## Rb<sub>3</sub>K<sub>2</sub>CuAsP (space group R3m, No. 160)
DFT (PBEsol) results
average volume per atom: 31.0 A^3/atom

## W<sub>3</sub>MoS<sub>3</sub>Se<sub>5</sub> (space group Pm, No. 6)
HSE06+D3(BJ) results
calculated maximum gap around the Fermi energy: 1.388 eV
calculated HOMO-LUMO energy gap ΔE<sub>HL</sub>: 1.388 eV

## Mg<sub>2</sub>NbRh<sub>4</sub>In (space group P4/mmm, No. 123), Ni atom occupying a Rh lattice site, 1 in 16
DFT (PBEsol) results
ΔE<sub>sub</sub>: 0.98 eV

## Zr<sub>5</sub>NO<sub>2</sub>, (110)-cut slab, about 10 Å thick (on the ordered crystal's own axes), with Se for the outermost O
vdW-DF3-opt1 results
DOS near E<sub>F</sub> (about ±0.2 eV): 0.735 states/eV per atom